formula & symmetry & functional & volume per atom [Å³ per atom] \\
\hline
cubic Li$_{3}$Zn & No. 221 & DFT (LDA) & 15 \\